Computed values

Compound	Case	Theory	Remark	Mean Born effective charge Z*aa of Be [e]	⟨Z*bb⟩ of Be [e]	Born effective charge along c averaged over all Be ions [e]	Mean Born effective charge Z*aa of Mg [e]	⟨Z*bb⟩ of Mg [e]	Born effective charge along c averaged over all Mg ions [e]
MgO:Be (rock salt, 2 Be_Mg in 16 f.u.)	single quasirandom P1 structure, (001) thin film at a biaxial misfit strain of -1%, pseudocubic lattice parameters a ≤ b	PBEsol on r²SCAN+rVV10 geometries	not checked against measurements	1.96	2.02	1.93	1.96	1.96	1.97